(213) tetragonal Ti4WIr3 surface [I4/mmm]
functional: r2SCAN meta-GGA
specific surface energy: 2.71 J/m2

(112) orthorhombic La3Pd4Ge4 surface [Immm]
functional: r2SCAN meta-GGA
E_vac − EF: 3.59 eV